formula  functional  energy referenced to the starting point [eV]
Si: the Si(001) surface with 2 As, 1 P and 1 H added, structure f4c038  DFT (r2SCAN)  -0.79